Computed values

scheelite-type CaWO$_{4}$(001)/sillenite-type Bi$_{12}$SiO$_{20}$(100) junction | r2SCAN+rVV10 with HSE06 band edges (remark: this method missed its lab check) | conduction band step from Bi$_{12}$SiO$_{20}$ to CaWO$_{4}$ 1.49 eV
1L MoS$_{2}$ supported on Ir(110) | r2SCAN+rVV10 | change in E$_{vac}$ after adding the 2D layer 0.024 eV
tetragonal NiPdPtAu (P4mm, No. 99) | r2SCAN + spin-orbit coupling | orbital contribution to the Ni magnetic moment with spins oriented along the c axis 0.059 μB | orbital contribution to the Pd magnetic moment with spins oriented along the c axis 0.024 μB | orbital contribution to the Pt magnetic moment with spins oriented along the c axis 0.087 μB | Ni orbital magnetic moment (spin quantization axis along a) 0.028 μB | Pd orbital magnetic moment (spin quantization axis along a) 0.027 μB | Pt orbital magnetic moment (spin quantization axis along a) 0.105 μB
orthorhombic Sc$_{11}$Ir$_{4}$Ga$_{9}$ (Cmmm, No. 65), iridium-193 Mössbauer spectra | r2SCAN | nuclear quadrupole splitting of Ir 5.22 mm/s | principal component of the electric field gradient at the iridium site 29.8 ×10²¹ V/m² | asymmetry parameter of the electric field gradient at Ir 0.93
hexagonal FeNi$_{6}$Sn (P$\bar{6}$m2, No. 187) | r2SCAN + spin-orbit coupling | magnetocrystalline anisotropy energy per unit volume 1.07 MJ/m³ | magnetic anisotropy energy (MAE) 0.090 meV per magnetic atom | μ₀H_a 3.5 T | magnetic hardness parameter 1.52 | theoretical maximum energy product 117 kJ/m³
Cr$_{0.5}$V$_{1.5}$WO$_{6}$ (P4$_{2}$/mnm, No. 136), randomly mixed alloy | r2SCAN+U | total spin moment per atom 0.00 μB per atom
hexagonal Sr$_{4}$Ta$_{2}$O$_{9}$ (P6$_{3}$/m, No. 176) | r2SCAN | polaron-renormalized electron effective mass 3.5 m0 | hole polaron coupling constant (Froehlich alpha) 10.0
B-type yttrium sesquioxide, Hf incorporated on the Y sublattice ($\mathrm{Hf_{Y}}$), most favourable growth environment for this defect, position 4i, (x, y, z) = (0.47, 0, 0.19) | r2SCAN with HSE06 band edges | formation energy with the Fermi level at midgap -1.32 eV